Simulation summary

Calculations on WMo (Cmmm) with r2SCAN+DMFT at 600 K with a fixed double counting, paramagnetic yield a paramagnetic DMFT band gap of 0.0 eV, a m*/m_band (DMFT) of 1.05, a Sommerfeld constant per formula unit calculated within DMFT of 2.3 mJ/(mol K²), a DMFT instantaneous local magnetic moment of 1.71 Bohr magnetons and a local magnetic moment at long times in dynamical mean-field theory of 0.02 Bohr magnetons. Calculations on GaSn3As5 (P3m1, #156) with r2SCAN+rVV10 yield a volume per atom of 26.1 A^3/atom. Calculations on Fe2Ga2Te5 (Pmmn, #59) with r2SCAN+rVV10 yield a net magnetization of 0.00 μB per atom. With DFT (r2SCAN), we obtain for V3Ni6ZnGa2 (P-3m1, #164) a ΔHf of -0.26 eV/atom. Calculations on Na2Se2O7 (P-1) with GW (G0W0 from r2SCAN) yield a theoretical band gap Eg of 7.10 eV. With DFT (PBEsol), we obtain for the (22-43) facet of Zr3O (R-3m, #166) a workfunction of 3.13 eV. Calculations on Ti5FeSb2 (I4/mcm, #140) with DFT (r2SCAN) (remark: the magnetic order is undecided) yield a maximum on-site magnetic moment of 2.29 Bohr magnetons, a magnetization of 0.21 T, a magnitude of the spin polarization at the Fermi level of 17 % and an energy change from FM to the most stable non-FM ordering of 1.7 meV per magnetic atom. With DFT (r2SCAN), we obtain for SrCuC (P-1, #2) (remark: the magnetic order is undecided) a maximum on-site magnetic moment of 0.03 Bohr magnetons, a magnetization of 0.01 T and a magnitude of the spin polarization at the Fermi level of 0.00 %. With r2SCAN+rVV10, we obtain for AgHgGa3Sb4 (P-43m, #215) a volume per atom of 28.4 A^3/atom. Calculations on Mn2IrO6 (P-31m, #162) with r2SCAN+U yield a volume per atom of 9.6 A^3/atom. Calculations on FeGa2Ru3O12 (Cmm2, #35) with hybrid DFT (HSE06) yield a net magnetization of 0.00 μB per atom. With DFT (r2SCAN), we obtain for Ta3V (Pm-3n) a volume per atom of 17.4 A^3/atom.